Calculated properties

compound	symmetry	system	method	remark	result
Al₄BGaN₆	P3, no. 143	C_N (site 1 of 4), substitution level 1/18	GAM	-	net magnetic moment of the simulation cell (spin only) 1 Bohr magnetons; largest local spin magnetic moment μ_spin 0.322 Bohr magnetons
InAl2N3	R3	Sn substituting for Al (site 2 of 2), 1 in 8	LDA	doubtful	net magnetic moment of the simulation cell (spin only) 0.119 Bohr magnetons; largest local spin magnetic moment μ_spin 0.023 Bohr magnetons
ZrS3	P21/m	Co substituting for Zr, 1 in 8	LDA	doubtful: the moment doesn't fit the electron count, so bands are partly filled on this k-mesh	net magnetic moment of the simulation cell (spin only) 0.886 Bohr magnetons; largest local spin magnetic moment μ_spin 0.558 Bohr magnetons
Pt₂S₃Se₅V₂	Cm, no. 8	Cl_S (site 2 of 3), substitution level 1/6	r²SCAN+D3(BJ)	-	net magnetic moment of the simulation cell (spin only) 4.977 Bohr magnetons; largest local spin magnetic moment μ_spin 1.878 Bohr magnetons
zirconium germanate	I4₁/a, no. 88	Cd_Zr, substitution level 1/4	PBEsol	-	net magnetic moment of the simulation cell (spin only) 2 Bohr magnetons; largest local spin magnetic moment μ_spin 0.190 Bohr magnetons
GaLiO₈Rh₄	F4̄3m, no. 216	neutral Rh_Ga, simulation box of 56 atoms	PBEsol	-	net magnetic moment of the simulation cell (spin only) 2 Bohr magnetons; largest local spin magnetic moment μ_spin 1.262 Bohr magnetons
stannite Cu₂GeMnSe₄	-	neutral Liᵢ, simulation box of 32 atoms	HISS	-	net magnetic moment of the simulation cell (spin only) 19.48 Bohr magnetons; largest local spin magnetic moment μ_spin 4.543 Bohr magnetons
Cu₂O₃Sr	Cmmm, no. 65	Ti_Sr, substitution level 1/6	HSE06	doubtful: the cells may be in different spin or electronic states, so their differences needn't come from the stated change	net magnetic moment of the simulation cell (spin only) 2 Bohr magnetons
CuSiO3	Pmma	Sc substituting for Cu, 12.5% Sc	mBEEF	not the ground state	net magnetic moment of the simulation cell (spin only) 6 Bohr magnetons; largest local spin magnetic moment μ_spin 0.703 Bohr magnetons
cadmium indate	I4₁/amd, no. 141	substitutional vanadium on the Cd site, substitution level 1/4	r2SCAN	doubtful: the moment doesn't fit the electron count, so bands are partly filled on this k-mesh	net magnetic moment of the simulation cell (spin only) 2.111 Bohr magnetons; largest local spin magnetic moment μ_spin 1.659 Bohr magnetons
In₄MgMnS₈	R3m, no. 160	P_S (next to 3 In and 1 Mg), substitution level 1/16	r2SCAN	not the ground state	net magnetic moment of the simulation cell (spin only) 9.001 Bohr magnetons; largest local spin magnetic moment μ_spin 4.325 Bohr magnetons
CrLaS₃	Pnma, no. 62	P_S (next to 2 Cr), substitution level 1/24	PBEsol	-	net magnetic moment of the simulation cell (spin only) 23 Bohr magnetons; largest local spin magnetic moment μ_spin 2.719 Bohr magnetons
InAl2BP4	Pm	Sn substituting for P (site 4 of 4), 1 in 16	r²SCAN+rVV10	doubtful	net magnetic moment of the simulation cell (spin only) 0.497 Bohr magnetons; largest local spin magnetic moment μ_spin 0.078 Bohr magnetons
strontium orthostannate	Cmce, no. 64	Sc_Sn, 25% Sc substitution	r²SCAN+D3(BJ)-ATM	-	net magnetic moment of the simulation cell (spin only) 1 Bohr magnetons; largest local spin magnetic moment μ_spin 0.240 Bohr magnetons
Ga4BP5	R3m	neutral P vacancy (site 1 of 5), 40-atom cell	r2SCAN	-	net magnetic moment of the simulation cell (spin only) 1 Bohr magnetons; largest local spin magnetic moment μ_spin 0.217 Bohr magnetons
BeZn4S3Te2	R3m	Ag substituting for Zn (site 3 of 4), 6.25% Ag	r²SCANh	doubtful: a missing or small moment may come from starting with too little spin, or none	net magnetic moment of the simulation cell (spin only) 0.000 Bohr magnetons; largest local spin magnetic moment μ_spin 0.000 Bohr magnetons